{"formula": "HCOOH(ads) → CHOH(ads) + O(ads) on Ru(0001) with 1.3 nm⁻² of preadsorbed 2,4-dimethylpentadienyl", "case": "1.59 nm² cell, dmpd: 2,4-dimethylpentadienyl", "xc": "RPBE//rev-vdW-DF2", "remark": "the clean surface's cell may differ in width", "change in apparent activation energy relative to the clean surface, both measured from the gas phase [eV]": 0.07}
{"formula": "fluorine-assisted abstraction CH₃CH₂OH* + F* → CH₃CH₂O* + HF* on Rh(111) precovered with 9.9 F per nm²", "case": "periodic surface cell of 1.01 square nanometres", "xc": "rev-vdW-DF2", "remark": "this method missed its lab check on clean surfaces' barriers; it binds differently on the clean surface", "change in apparent activation energy relative to the clean surface, both measured from the gas phase [eV]": 0.41}
{"formula": "cleavage of adsorbed H₂O₂ to adsorbed OOH plus adsorbed H on Mo(110) precovered to 1.1 PhMe per nm²", "case": "periodic surface cell of 1.75 square nanometres", "xc": "rev-vdW-DF2", "remark": "this method missed its lab check on clean surfaces' barriers; only an estimate, as no saddle converged; a reactant or product has no intact minimum; the clean surface's cell may differ in width; the clean surface's value is doubtful", "change in apparent activation energy relative to the clean surface, both measured from the gas phase [eV]": 0.01}
{"formula": "N₂O* dissociation to NO* and N* on the Ir(111) surface with 1.9 preadsorbed EtCp ligands per nm²", "case": "periodic surface cell of 1.61 square nanometres", "xc": "optB88-vdW//rev-vdW-DF2", "remark": "the same calculation in rev-vdW-DF2 missed its lab check on clean surfaces' barriers; the clean surface's cell may differ in width", "change in apparent activation energy relative to the clean surface, both measured from the gas phase [eV]": -0.03}